CaMgAu (space group Pnma) was studied in r2SCAN, where its rms displacement along one axis at 298 K (Ca) equals 0.109 Å, its rms displacement along one axis at 298 K (Mg) equals 0.110 Å and its rms displacement along one axis at 298 K (Au) equals 0.107 Å.
Within r2SCAN, Bi2MgO6 (space group P42/mnm) is found to have a rms displacement along one axis at 298 K (Bi) of 0.060 Å, a rms displacement along one axis at 298 K (Mg) of 0.075 Å and a rms displacement along one axis at 298 K (O) of 0.087 Å.